Computed values

* CrNb₂CN₂ (space group Immm), biaxially strained by +3.6% in the (001) plane, cell otherwise fixed: DFT-PBEsol net magnetic moment 0.37 μB per atom
* La₂MnSiO₆ (space group P4/mmm): WC net magnetic moment 0.34 μB per atom
* cesium copper chloride (CsCuCl₃) (space group P6₃/mmc): HSEsol net magnetic moment 0.20 μB per atom
* Nb2WVO8 (space group C2/m): PBE+U (remark: not the ground state) net magnetic moment 0.15 μB per atom
* titanium vanadium oxide (TiVO₄) (space group Pmn2₁), sheared by +4.5% between the [001] and [100] axes: DFT (LDA) net magnetic moment 0.17 μB per atom
* GdCuPb (space group P63/mmc): DFT-PBEsol net magnetic moment 2.36 μB per atom
* WVSe4 (space group P-6m2), -2.25% uniaxial strain along [1-100], other dimensions held: vdW-DF-cx net magnetic moment 0.14 μB per atom
* GdRe4Si2 (space group P42/mnm): PBE+U net magnetic moment 1.01 μB per atom
* lead vanadium sulfide (PbVS₃) (space group P6₃/mmc): r²SCAN+rVV10 net magnetic moment 0.15 μB per atom
* MnPSe3 (space group R-3), at 4 GPa: rSCAN net magnetic moment 0.00 μB per atom
* MnPS₃ (space group C2/m), biaxial ε_∥ = -1%, (001) plane: DFT (r2SCAN) net magnetic moment 0.00 μB per atom
* Bi2TiFeO6 (space group Amm2), -4.5% biaxial strain in the (001) plane: LAK net magnetic moment 0.40 μB per atom
* LiFeSiO4 (space group Pnma): PBE+U net magnetic moment 0.00 μB per atom
* iron manganese oxide (FeMn₂O₄) (space group Imm2): PBE+U net magnetic moment 0.14 μB per atom [observed: FeMn2O4 (spinel): saturation moment per atom = 0.221 μB]
* lead vanadium germanide (PbVGe₂) (space group P4̄m2), at the lattice parameters of PbSiGe₂: DFT-PBEsol net magnetic moment 0.16 μB per atom
* barium lanthanum ruthenium oxide (Ba₂LaRu₃O₉) (space group P3̄m1): revPBE net magnetic moment 0.28 μB per atom